Computed values

## InFeO3 [P63/mmc], neutral vacant indium site, calculated in a cell of 30 atoms
RPBE results
density of states N(E) averaged over approximately EF ± 0.4 eV: 0.364 states/eV per atom
spin polarization near the Fermi level: -37.04 %
cell spin magnetic moment: 21.01 Bohr magnetons
maximum atom-resolved spin moment: 2.946 Bohr magnetons

## RhCo [P-6m2]
LDA results
net magnetic moment μ: 1.14 μB/atom

## Sr3CdIrO6 [R-3c], iron-on-iridium substitution, on 1 of 4 sublattice sites
HSE06 results
cell spin magnetic moment: 5 Bohr magnetons
maximum atom-resolved spin moment: 1.804 Bohr magnetons

## HfZrSeS3, sheet
PBEsol results
mixing enthalpy ΔH_mix with respect to HfZrS4 and HfZrSe4 in the same 2D structure: -0.198 meV per atom

## TlPb, thin (11-20)-oriented layer, film thickness ~10 Å, {110}-oriented with respect to the parent cubic axes, Cd in place of the outermost Pb
LDA results
calculated Eg: 0.00 eV

## CoCu2 [I4/mmm]
PBEsol results
remark: without LO-TO splitting
maximum zone-center phonon frequency (no LO-TO splitting): 254 cm^-1

## Sb2SeTe2 [R3m], two-dimensional crystal, thickness of 2 layers
PBE+D3(BJ) results
mean NN distance: 2.952 Å
z_max − z_min of the atomic positions: 17.04 Å
average spacing between adjacent layers: 9.780 Å

## Ag2TaSbO6 [R-3]
PBE results
ρ: 8.271 g cm⁻³
mean NN distance: 2.089 Å
a-axis lattice constant: 5.557 Å
average distance from Ta to its 6 nearest neighbors: 2.009 Å
average distance from Sb to its 6 nearest neighbors: 2.011 Å

## AgNaBr2 [R-3m], selenium-on-bromine substitution, on 1 of 14 sublattice sites
PW91 results
remark: doubtful: it includes the strain energy of another functional's geometry
ΔE_sub: 1.98 eV

## MoP4 (molybdenum tetraphosphide) [C2/c], (0 0 1)-oriented surface, slab thickness = 8.1 Å
PBEsol results
density of states N(E) averaged over approximately EF ± 0.2 eV: 0.371 states/eV per atom

## Ta2V3Mn [R-3m], neutral vacant tantalum site, calculated in a cell of 24 atoms
r2SCAN results
density of states N(E) averaged over approximately EF ± 0.4 eV: 0.827 states/eV per atom

## Pd2GeSi [Cm]
LDA results
a-axis lattice constant: 12.17 Å
b lattice parameter: 6.991 Å
lattice constant c: 5.585 Å
ρ: 8.766 g cm⁻³
mean NN distance: 2.433 Å
β angle of the conventional unit cell: 90.10 deg

## LuInAl2O6 [R3]
PBEsol results
conduction-band effective mass: 0.35 m0

## alpha-quartz SiO2 [P3121], (0001) surface, 9.2 Å film
HSE06@PBE results
EA: 4.27 eV
experiment: SiO2 (phase not stated): electron affinity 0.9 eV

## In3Ga2AlN6 [Cm]
r2SCAN results
calculated Eg: 1.36 eV

## Mg6Sb3As [Cm]
PBE results
ρ: 3.830 g cm⁻³
mean NN distance: 2.801 Å
a-axis lattice constant: 16.19 Å
b lattice parameter: 4.554 Å
lattice constant c: 7.797 Å
β angle of the conventional unit cell: 117.9 deg